Simulation summary

Q: What does r²SCAN give for N on O's site next to Si on Y's site in cubic Y2O3 [Ia-3] (charge -2, on the Y site with 6 O at 2.25 to 2.33 Å) (remark: such values missed their lab check, which had only other elements)?
A: The Y 3d binding energy shift from the defect-free crystal in the initial-state approximation, for one atom 4.4 Å from the defect centre (lower value of 2 site types at this distance) is -0.73 eV and the Y 3d BE(defective) − BE(pristine), initial state only, single atom, higher-valued of 2 kinds of site at 4.4 Å from the defect centre is -0.66 eV.